DFT results

CH₂CH₂CH₂CH₂CH₂ ring adsorbed on Rh(100)
functional: optB88-vdW//rev-vdW-DF2
remark: the same calculation in rev-vdW-DF2 missed its lab check on binding energies
G_ads (harmonic), 10 Pa, 200 °C: 0.39 eV
G_ads (harmonic), 10 Pa, 300 °C: 0.63 eV
G_ads (harmonic), 10 Pa, 400 °C: 0.87 eV

AlI adsorbate on NiAl(100), Al-terminated
functional: r2SCAN+rVV10//rev-vdW-DF2
remark: the same calculation in rev-vdW-DF2 missed its lab check on binding energies
G_ads (harmonic), 10 Pa, 200 °C: -1.94 eV
G_ads (harmonic), 10 Pa, 300 °C: -1.69 eV
G_ads (harmonic), 10 Pa, 400 °C: -1.44 eV

SiCl₃CH₃ on Co(0001)
functional: optB88-vdW//rev-vdW-DF2
remark: the same calculation in rev-vdW-DF2 missed its lab check on binding energies
G_ads (harmonic), 10 Pa, 200 °C: 0.61 eV
G_ads (harmonic), 10 Pa, 300 °C: 0.84 eV
G_ads (harmonic), 10 Pa, 400 °C: 1.08 eV

CH3Br adsorbed on Al-terminated D023-ZrAl3(110)
functional: optB88-vdW//rev-vdW-DF2
remark: the same calculation in rev-vdW-DF2 missed its lab check on binding energies
G_ads (harmonic), 10 Pa, 200 °C: 0.60 eV
G_ads (harmonic), 10 Pa, 300 °C: 0.81 eV
G_ads (harmonic), 10 Pa, 400 °C: 1.01 eV

Al(N(CH3)2)2(CH3) adsorbed on Al-terminated γ-TiAl(110)
functional: optB88-vdW//rev-vdW-DF2
remark: the same calculation in rev-vdW-DF2 missed its lab check on binding energies
G_ads (harmonic), 10 Pa, 400 °C: -0.40 eV

Mo(C6H6)2 adsorbed on Si-terminated hexagonal MoSi2(10-11)
functional: optB88-vdW//rev-vdW-DF2
remark: the same calculation in rev-vdW-DF2 missed its lab check on binding energies
G_ads (harmonic), 10 Pa, 200 °C: -0.05 eV
G_ads (harmonic), 10 Pa, 300 °C: 0.20 eV